Simulation summary

VLiTe$_2$ (space group P6$_3$/mmc), on the lattice of LiNbTe2 / hybrid DFT (HSE06) / computed energy band gap 0.42 eV
AlPtCoMn (space group F$\bar{4}$3m) / MACE-MPA-0 (machine-learned potential) / volume 13.4 A^3/atom